Task: estimate the r²SCAN+rVV10 result for the reaction C3H7Cl2OSi* + H2O → C3H8Cl2OSi + OH* at a full inhibitor layer of trichloro(propyl)silane (bound by Si(nPr)Cl3 + H* → SiC3H7Cl2* + HCl; 2.5 per nm²) on amorphous HfO₂ with 6.7 OH/nm² (surface cell area 1.19 nm²) (remark: one patch of a glass that a learned potential made).
Answer: H–O separation at the saddle point for the bond that forms 1.24 Å, O–Hf separation at the saddle point for the bond that forms 2.19 Å, dTS(O–H) of the bond cleaved in the reaction 1.14 Å, dTS(Cl–Hf) of the bond cleaved in the reaction 3.07 Å, dTS(O–Hf) of the bond cleaved in the reaction 3.09 Å and lower bound on the imaginary frequency of the transition state 82 1/cm

Q: What does RPBE on rescaled rev-vdW-DF2 geometries give for Ge in place of one Rh atom 1.8 Å below the Rh(100) surface (remark: the same calculation in rev-vdW-DF2 missed its lab check on pure metals)?
A: The substitutional energy of Ge at the Rh site (μ_Ge and μ_Rh from the pure solids) is -0.78 eV and the energy of segregation from the corresponding site 3.7 Å deep to this site (negative if favorable) is -0.19 eV.

Task: estimate the LC-ωPBE-D3(BJ)/SMD//B3LYP-D4 result for the aqueous cleavage of the Hf-N bond of Hf(NH2)3-NHHf(NH2)3 (a cluster model of a nitrogen-rich nitride of Hf) by HF2⁻ (extra explicit waters: 3, etchant: 1 M, path: new group binds to the metal first) (remark: this method missed its lab check; includes the metal's uptake of water; the metal may hold too few waters; forms with a further bridge, which can be much lower, were left out).
Answer: ΔG(isolated reactants → Hf–N cleavage TS4) at 25 °C -388.3 kJ mol⁻¹ and ΔGPC relative to isolated reactants (T = 25 °C) -434.6 kJ mol⁻¹

Task: estimate the ωB97M-V//ωB97X-D3(BJ) result for gaseous Si(O)H2 (name: dihydridooxosilicon).
Answer: Si 3p character of the excess-electron orbital in the relaxed anion 51 %, O 2p character of the excess-electron orbital in the relaxed anion 22 %, Si 3s character of the excess-electron orbital in the relaxed anion 12 %, H 1s character of the excess-electron orbital in the relaxed anion 8 %, fraction of the relaxed anion's excess-electron orbital outside the occupied free-atom shells 7 % and rms radius of the added electron's orbital at the anion equilibrium geometry 1.9 Å

Task: estimate the HISS result for a peroxy linkage formed by self-trapped holes (charge state +2) in an amorphous oxide of In and Zn in the atomic ratio 2:1 (on atoms up to a few Å from a valence-band-edge O atom initially bound to In at 2.02 and 2.03 Å and to Zn at 2.34 Å, Fermi energy at the conduction band edge, with respect to the perfect film) (remark: a learned potential made the glass; not checked against measurements, and a related check on crystals missed; one site in one model; includes a lasting rearrangement of the glass).
Answer: energy required to form the defect in charge state +2 3.02 eV

Q: What does r²SCAN with semicore states give for an O atom (bonded to 1 In, 1 Ga and 1 Zn at 1.93 to 2.09 Å) in InGaZnO₄ (amorphous) (quenched structure 2, no defects) (remark: such values missed their lab check; a learned potential made the glass)?
A: The C_Q (e²qQ/h) of ¹⁷O is 3.27 MHz.

Q: What does RPBE//rev-vdW-DF2 give for MoBr₄ on Mo(110) (remark: the same calculation in rev-vdW-DF2 missed its lab check on binding energies; some starts fell apart, so it may be short-lived)?
A: The Gibbs adsorption energy within the harmonic approximation at 200 °C and 10 Pa is -2.64 eV, the Gibbs adsorption energy within the harmonic approximation at 300 °C and 10 Pa is -2.35 eV and the Gibbs adsorption energy within the harmonic approximation at 400 °C and 10 Pa is -2.07 eV.

Q: What does DFT (r2SCAN) give for Tiᵢ in cubic gallium monoarsenide (remark: the spin is unsure; a lower state may be missing)?
A: The number of unpaired electrons in the +2 charge state is 2, the number of unpaired electrons in the +1 charge state is 3, the local magnetic moment on the Ti atom in charge state +2, within its PAW sphere is 1.41 Bohr magnetons and the local magnetic moment on the Ti atom in charge state +1, within its PAW sphere is 1.78 Bohr magnetons.

Task: estimate the scalar-relativistic Hartree-Fock result for an isolated pair of neutral Ga and Cs atoms (lowest electronic state found, relative to the separate atoms) (remark: not checked against measurements).
Answer: pair potential V(r) at r = 1.3 Å 62.09 eV, pair potential V(r) at r = 1.4 Å 44.01 eV, pair potential V(r) at r = 1.5 Å 31.47 eV, pair potential V(r) at r = 1.6 Å 22.68 eV, pair potential V(r) at r = 1.8 Å 12.05 eV and pair potential V(r) at r = 2 Å 6.570 eV

Q: What does DFT (r2SCAN) give for V_O in an amorphous-HfO₂ stack between TaN(001) electrodes (amorphous HfO₂ region, 3.8 Å away from the last atomic plane of the electrode at interface 1, bonded to 3×Hf, 8.0×10¹³ cm⁻²) (remark: one site in one model)?
A: The defect-induced gain in Bader electrons of the electrode is 0.02 and the shortest Hf-Hf distance across the vacancy is 3.09 Å.

Q: What does rev-vdW-DF2 give for CO on W(110)?
A: The shortest C–W bond length between adsorbate and surface is 2.00 Å, the shortest O–W bond length between adsorbate and surface is 2.23 Å and the C–O bond length in the adsorbate is 1.26 Å.

Q: What does DFT (r2SCAN) give for an O atom (bonded to 2 Ga and 1 Zn; 3.47 Å from the defect) at an O vacancy holding one H (charge +1; as H on metal; the missing O was bonded to 3 Ga; nearest metals Ga at 1.7 Å, Ga at 2.7 Å, Zn at 3.2 Å, Ga at 3.3 Å and Zn at 3.5 Å) in amorphous In-Ga-Zn oxide (In:Ga:Zn = 1:2:1) (remark: such values missed their lab check; a learned potential made the glass)?
A: The C_Q (e²qQ/h) of ¹⁷O is 5.09 MHz and the quadrupolar asymmetry is 0.54.

Q: What does r²SCAN on r²SCAN+rVV10 geometries give for a surface Al atom (bonded to 3 O, and to Cl of the adsorbate; 0.5 Å above the adsorbate-free surface's top heavy atom) beside reacted GeCl4 (split into Cl3Ge (on Al and O) and Cl (on Al)) on clean (0001)-oriented α-Al₂O₃ surface (θ = 0.73 nm⁻²) (remark: other products may be lower)?
A: The Al Bader charge (ground state) is 2.47 e and the Bader charge on core-ionised Al, counting the hole's positive charge is 2.90 e.

Q: What does CCSD(T)//ωB97X-D3(BJ) give for the dissociative attachment process e + IrOCl₂ → Cl⁻ + IrOCl in the gas phase (remark: not checked against measurements; some of this molecule's thresholds have a large triples correction; spin-contaminated)?
A: The 0 K thermochemical threshold energy is -0.76 eV.

Q: What does PBEsol on rescaled r²SCAN geometries give for gold [No. 225]?
A: The DOS_bulk(EF) is 0.284 states/(eV atom).

Q: What does r²SCAN-D4//ωB97X-D3(BJ) give for the gas-phase dissociative ionization e⁻ + Mg(NH2)2 → Mg(NH2) + NH2⁺ + 2 e⁻ (remark: not checked against measurements)?
A: The 0 K thermochemical threshold energy is 14.43 eV.

Q: What does LDA on r²SCAN+rVV10 geometries give for N(O) substitutional point defect at the 180° domain wall with (010) wall plane in FE orthorhombic Pca2_1 Hf₀.₅Zr₀.₅O₂ (DW with no tetragonal-mode reversal or polar-layer shift, alternating (001) cation planes, charge state -1, 3-coordinate O site at (0.25, 0.75, 0.25) of the nonpolar parent, 53 Å² of DW per defect, DW migration with O kept inside its cation tetrahedron) (remark: not checked against measurements)?
A: The pristine-wall migration barrier for the same area of wall is 0.080 eV.

Q: What does PBE0-D3(BJ)//ωB97X-D3(BJ) give for gaseous MoClBr4 (name: tetrabromochloromolybdenum) (remark: not checked against measurements; a ground state's spin is unsure)?
A: The AIE is 8.81 eV.

Q: What does r²SCAN ΔSCF on r²SCAN+rVV10 geometries give for a Si atom (in C3H7Cl2Si; bonded to C and 2 Cl, and to Ru of the surface) of reacted Si(nPr)Cl3 (split into C3H7Cl2Si (on Ru) and Cl (on Ru)) on bare Ru(0001) (coverage 0.99 per nm²) (remark: not checked against measurements; other products may be lower)?
A: The core-level Si 2p3/2 binding-energy shift (relative to Si bonded to C and 3 Cl in gaseous Si(nPr)Cl3, after adding the adsorbate-free surface's work function) is -3.08 eV, the initial-state part of the Si 2p3/2 shift (relative to Si bonded to C and 3 Cl in gaseous Si(nPr)Cl3, after adding the adsorbate-free surface's work function) is -0.37 eV and the final-state (screening) part of the Si 2p3/2 shift (relative to Si bonded to C and 3 Cl in gaseous Si(nPr)Cl3, after adding the adsorbate-free surface's work function) is -2.71 eV.

Task: estimate the r²SCAN+rVV10 result for wurtzite GaN co-doped with Mg (4.17% of cation sites) and Hf (4.17% of cation sites) (σ = 0, Ga₄₄Mg₂Hf₂N₄₈ SQS (one configuration), homogeneous P reversal, wurtzite → h-BN-like → inverted wurtzite) (remark: not checked against measurements).
Answer: ferroelectric switching barrier 416.8 meV per formula unit, energy difference between the reversed and initial states at fixed dopant positions 0.9 meV per formula unit and Ps along c (ΔP/2) 131.2 μC/cm²

Q: What does ωB97M-V//ωB97X-D3(BJ) give for the reaction InCl₃(CO)(g) + e⁻ → InCl₃⁻(g) + CO(g) (remark: not checked against measurements)?
A: The 0 K thermochemical threshold energy is -2.09 eV.

Q: What does vdW-DF2 give for SF₆ on an initially clean (111) surface of CoSi₂, topmost layers Si-Co-Si (coverage 0.91 per nm², reacted: split into SF3 (on Co) and 3 × F (on Si), 3 S-F bonds opened) (remark: not checked against measurements; other products may be lower)?
A: The reactive chemisorption energy, gas-phase reference (negative = exothermic) is -5.67 eV.

Q: What does PBE0-D4//rev-vdW-DF2 give for solid Mo(C4H6)3 (C4H6 has SMILES C=CC=C) (molecular crystal, SG P63/m, 2 f.u./primitive cell, disordered structure treated as ordered) (remark: the same calculation in rev-vdW-DF2 missed its lab check on differences between like compounds)?
A: The E_sub (no ZPE or thermal corrections) is 80.9 kJ mol⁻¹, the enthalpy of sublimation at 298 K is 76.1 kJ mol⁻¹ and the D4 term of the sublimation energy excluding zero-point and thermal effects is 93.0 kJ mol⁻¹.

Q: What does rev-vdW-DF2 give for the elementary step SiH₂* → SiH* + H* on CoSi(100) (Co/Si termination, Si precoverage 12.8 nm⁻²) (supercell area of 1.17 nm²) (remark: this method missed its lab check on clean surfaces' barriers; the surface itself rearranges)?
A: The barrier height from the adsorbed reactant to the transition state is 0.87 eV and the ETS(covered) − ETS(clean), both relative to the gas phase is 1.30 eV.

Q: What does r²SCAN (VASP) give for Te substituting for Si at the (0001) stacking fault, (4,1) in Zhdanov notation, in carborundum [No. 186] (4H polytype, Zhdanov symbol read towards the Si-terminated face, charge state q = 0)?
A: The net atomic charge of Te from Bader analysis, site nearest the fault plane is 1.2 e, the minimum Te–C separation for the site nearest the fault plane is 2.078 Å, the off-site shift Δr(Te) at the site closest to the fault is 0.33 Å, the Bader charge on Te in the bulk-like region far from the fault is 1.1 e, the smallest tellurium–carbon separation well away from the fault is 2.094 Å and the off-center displacement of Te far from the fault is 0.36 Å.

Task: estimate the HSE06 ΔSCF on r²SCAN geometries result for an O atom (neighbours Ga at 1.87 Å (which has 4 O), Ga at 1.92 Å (4 O), Ga at 2.12 Å (5 O); 3.95 Å from the defect) at an O vacancy (charge +2; the missing O was bonded to 1 In and 2 Ga; nearest metals Ga at 2.4 Å, In at 2.5 Å, Ga at 2.9 Å, Ga at 2.9 Å and Ga at 3.3 Å) in amorphous In-Ga-Zn-O (In:Ga:Zn = 1:4:1) (remark: not checked against measurements; a learned potential made the glass; without the cell's charged background, about 0.2 eV higher per unit of positive charge).
Answer: oxygen 1s core-level binding energy minus its mean value in the film without defects 0.23 eV

Q: What does harmonic transition-state theory on r²SCAN+rVV10//rev-vdW-DF2 give for the reaction Ir(MeCp)(cod)* → Ir(cyclo[C(CH2)CHCHCHCH])(cod)* + H* on Ir(111) precovered with 1.2 (MeCp) per nm² (1.61 nm² cell, cod: 1,5-cyclooctadiene) (remark: the same calculation in rev-vdW-DF2 missed its lab check on clean surfaces' barriers; any barrier to entering the layer is left out; may be too fast, as any rise to the separated fragments isn't counted)?
A: The log10 of the reactive sticking probability at 300 °C, assuming no blocking by the layer is 0.0.

Task: estimate the r²SCAN+rVV10 result for SiH₄ on the pristine SrO-terminated (001) surface of tetragonal SrTiO₃ (intact molecule, surface coverage 0.83 nm^-2) (remark: the real surface's reconstruction is left out).
Answer: shortest bond from adsorbate Si to surface Sr 3.22 Å, shortest bond from adsorbate H to surface Sr 2.48 Å, shortest bond from adsorbate Si to surface O 1.67 Å and maximum change in Si–H bond length upon adsorption 0.153 Å

Task: estimate the DFT (r2SCAN) result for a Ga atom (bonded to 4 O at 1.81 to 1.95 Å) in amorphous In-Ga-Zn-O (In:Ga:Zn = 2:2:1) (quenched structure 6, no defects) (remark: such values missed their lab check; a learned potential made the glass).
Answer: nuclear quadrupole coupling constant C_Q of ⁷¹Ga -20.8 MHz and quadrupolar asymmetry 0.89

Q: What does DFT (r2SCAN) give for the Σ13 (31-40)[0001] symmetric tilt grain boundary in hcp Zr (remark: may depend on the cell's size)?
A: The minimum Zr–Zr separation is 2.86 Å.

Q: What does RPBE//r²SCAN+rVV10 give for the reaction AsH3(g) → AsH2* + H* (dissociative adsorption) at two neighbouring atoms of a step's edge (bare Si and bare Si) on stepped Si(001)-(2×1) with nonrebonded SB steps, H-terminated except at the reaction site (4.73 nm² supercell) (remark: not checked against measurements)?
A: The E_ads before reaction (negative = bound) is -0.06 eV and the E_rxn (product vs. separated reactants) is -1.95 eV.

Task: estimate the r²SCAN+rVV10 result for the reaction Ru(C6H6)(chd) → Ru(chd)* + C6H6* (Ru(C6H6)(chd) = (benzene)(1,3-cyclohexadiene)ruthenium) at a full inhibitor layer of acetic acid (bound by AcOH → C2H3O2* + ½ H2; 5.6 per nm²), less one molecule per cell, on clean TiN(100) (surface cell area 1.78 nm²) (remark: not checked against measurements; from a constrained structure, not a true saddle; its electronic state is in doubt).
Answer: activation energy from the adsorbed state 0.89 eV